Simulation summary

[RPBE//r2SCAN+rVV10] clean Mo(110) surface, TiCl4 adsorbed, A = 1.12 nm² per cell (remark: not checked against measurements; the adsorbed molecule has a nearly broken bond): energy of molecular adsorption, with negative values meaning bound = -1.80 eV
[LAK + Boltzmann transport with a constant mean free path] Lu₅Sn₃ in P6₃/mcm, DFT-r2SCAN optimised crystal structure (remark: the same calculation in r2SCAN missed its lab check; may not be converged): ordinary RH (B ∥ a, B → 0, 295 K) = -8.37 ×10⁻¹⁰ m³/C, RH (ordinary, B → 0, B ∥ c, T = 295 K, negative if electron-like) = -7.55 ×10⁻¹⁰ m³/C, 295 K ordinary Hall coeff. (low field, avg. over directions, − for electrons, + for holes) = -8.10 ×10⁻¹⁰ m³/C